DFT results

compound; space group; system; functional; remark; result
OsCl4; Cmmm; neutral Cl vacancy (1-fold site), 30-atom cell; rVV10; -; "total spin magnetic moment of the cell 0.948 μB; largest single-site spin moment (m_max) 1.133 μB"
monoclinic AlNbO4; C2/m; Ir substituting for Nb, 25% Ir; r²SCAN; -; total spin magnetic moment of the cell 2 μB
monoclinic GdBiO4; C2/c, #15; Sb substitutional on Bi, 1 in every 4 substituted; TASK; -; "total spin magnetic moment of the cell 28 μB; largest single-site spin moment (m_max) 6.748 μB"
Ni2GeO4; Fd-3m; Be substituting for Ni, 1 in 8; PBEsol; -; "total spin magnetic moment of the cell 14 μB; largest single-site spin moment (m_max) 1.558 μB"
orthorhombic In3Ga2Al3As8; P222, #16; Cd substitutional on In (site 2 of 3), 1 in every 6 substituted; PBEsol; doubtful; "total spin magnetic moment of the cell 0.236 μB; largest single-site spin moment (m_max) 0.027 μB"
KLaSiS4; P21; neutral K-on-La antisite, 28-atom cell; r2SCAN+D3(BJ)-ATM; doubtful: the moment doesn't fit the electron count, so bands are partly filled on this k-mesh; "total spin magnetic moment of the cell 1.333 μB; largest single-site spin moment (m_max) 0.183 μB"
zinc-blende CdS; F-43m, #216; Pd substitutional on Cd, 1 in every 16 substituted; HSE06; -; "total spin magnetic moment of the cell 2 μB; largest single-site spin moment (m_max) 1.036 μB"
Hf2ZrS3Se3; P31m; neutral Cu interstitial, 27-atom cell; r2SCAN+D3(BJ)-ATM; doubtful; "total spin magnetic moment of the cell 0.462 μB; largest single-site spin moment (m_max) 0.042 μB"
trigonal Mg2Cd3ZnS6; P3m1, #156; In substitutional on Cd (site 1 of 3), 1 in every 12 substituted; r²SCAN; doubtful: the moment doesn't fit the electron count, so bands are partly filled on this k-mesh; "total spin magnetic moment of the cell 0.778 μB; largest single-site spin moment (m_max) 0.168 μB"
Rb2ReCl6; Fm-3m; neutral Cl vacancy, 36-atom cell; PBEsol; "not the ground state; doubtful: the moment doesn't fit the electron count, so bands are partly filled on this k-mesh"; "total spin magnetic moment of the cell 12.87 μB; largest single-site spin moment (m_max) 2.382 μB"
monoclinic Mn2SCl2; C2/m, #12; Fe substitutional on Mn, 1 in every 12 substituted; r2SCAN+rVV10; -; "total spin magnetic moment of the cell 1 μB; largest single-site spin moment (m_max) 4.462 μB"
trigonal In2Ga5AlP8; P3m1, #156; neutral In vacancy (site 1 of 2), 48-site supercell; r²SCAN; doubtful; "total spin magnetic moment of the cell 0.249 μB; largest single-site spin moment (m_max) 0.076 μB"
monoclinic ordered AlAs0.8Sb0.2; Cm, #8; neutral Sb vacancy, 50-site supercell; r2SCAN+D4; -; "total spin magnetic moment of the cell 1 μB; largest single-site spin moment (m_max) 0.105 μB"
cubic Np4SO3; Pm-3m, #221; Ta substitutional on Np (next to 4 O and 2 S), with 12.5% tantalum; r²SCAN; -; "total spin magnetic moment of the cell 26.18 μB; largest single-site spin moment (m_max) 3.986 μB"
orthorhombic ordered ZnSe0.75Te0.25; Pmm2, #25; Sb substitutional on Te, 1 in every 4 substituted; rVV10; doubtful: the moment doesn't fit the electron count, so bands are partly filled on this k-mesh; "total spin magnetic moment of the cell 0.573 μB; largest single-site spin moment (m_max) 0.102 μB"
ScTi2VO6; R3; neutral Sc vacancy, 40-atom cell; HSE03; -; "total spin magnetic moment of the cell 13 μB; largest single-site spin moment (m_max) 2.478 μB"
monoclinic LiLa2MoO6; P21/c, #14; neutral Mo vacancy, 40-site supercell; r²SCAN; -; total spin magnetic moment of the cell 2 μB
orthorhombic LaLu2TaO7; Cmcm, #63; W substitutional on Ta, 1 in every 4 substituted; r2SCAN+D3(BJ); -; "total spin magnetic moment of the cell 1 μB; largest single-site spin moment (m_max) 0.518 μB"
post-perovskite MgGeO3; Cmcm; V substituting for Ge, 1 in 6; PBEsol; -; "total spin magnetic moment of the cell 1 μB; largest single-site spin moment (m_max) 0.805 μB"
Mo2S3Te; Pmm2; neutral Mo vacancy (site 4 of 4), 24-atom cell; r2SCAN+rVV10; doubtful: the moment doesn't fit the electron count, so bands are partly filled on this k-mesh; "total spin magnetic moment of the cell 2.845 μB; largest single-site spin moment (m_max) 0.295 μB"
hexagonal MnCoGe; P63/mmc; Au substituting for Co, 1 in 12; r2SCAN+rVV10; doubtful; total spin magnetic moment of the cell 51.55 μB
wolframite-type NiMoO4; P2/c; Si substituting for Mo, 1 in 4; r2SCAN+rVV10; not the ground state; "total spin magnetic moment of the cell 6.001 μB; largest single-site spin moment (m_max) 1.535 μB"
rhombohedral TlCrC2O6; R-3, #148; neutral C vacancy, 30-site supercell; vdW-DF-C09; -; "total spin magnetic moment of the cell 5 μB; largest single-site spin moment (m_max) 1.625 μB"
triclinic Ba4PI5; P-1, #2; Te substitutional on I (site 3 of 3), 1 in every 15 substituted; TASK; -; total spin magnetic moment of the cell 1.018 μB
rhombohedral BiRhF6; R-3, #148; Hf substitutional on Bi, 1 in every 4 substituted; PBEsol; -; "total spin magnetic moment of the cell 1 μB; largest single-site spin moment (m_max) 0.237 μB"
Ra2TlTaO6; Fm-3m; Zn substituting for Tl, 1 in 4; PBEsol+U; doubtful: the moment doesn't fit the electron count, so bands are partly filled on this k-mesh; "total spin magnetic moment of the cell 0.828 μB; largest single-site spin moment (m_max) 0.054 μB"
BaSrTe2; R-3m; neutral Te vacancy, 28-atom cell; r2SCAN+rVV10; doubtful: the moment doesn't fit the electron count, so bands are partly filled on this k-mesh; "total spin magnetic moment of the cell 0.750 μB; largest single-site spin moment (m_max) 0.021 μB"
tetragonal Sn2TiO4; P42/mbc, #135; As substitutional on Sn, 1 in every 8 substituted; r²SCAN; doubtful; total spin magnetic moment of the cell 1 μB
hexagonal WO3; P6/mmm, #191; Ti substitutional on W, with 11.1% titanium; WC; -; "total spin magnetic moment of the cell 0.010 μB; largest single-site spin moment (m_max) 0.001 μB"
Cu4In3AlO8; C2/m; neutral O interstitial, 32-atom cell; r²SCAN; -; "total spin magnetic moment of the cell 2 μB; largest single-site spin moment (m_max) 0.412 μB"
Zr3SnO8; P-43m; In substituting for Zr, 1 in 12; r2SCAN+D3(BJ); -; "total spin magnetic moment of the cell 0.990 μB; largest single-site spin moment (m_max) 0.046 μB"
tetragonal Cd7Se6Te; I-4m2, #119; P substitutional on Se (site 2 of 3), 1 in every 12 substituted; HSE06; doubtful: a missing or small moment may come from starting with too little spin, or none; "total spin magnetic moment of the cell 0.000 μB; largest single-site spin moment (m_max) 0.000 μB"